[PBEsol] HfZr in P-6m2: N(E) within ~0.2 eV of EF = 0.925 states/eV per atom, average band velocity magnitude at EF = 3.054 10⁵ m/s